Calculations on an O vacancy in amorphous In-Mg oxide (In:Mg = 5:1) (20 sampled sites that can trap electrons, Fermi level at the conduction band minimum) with HISS (remark: a learned potential made the glass; not checked against measurements) yield a fraction of sites with stable charge state +2 of 70 % and a fraction of sites with stable charge state 0 of 30 %.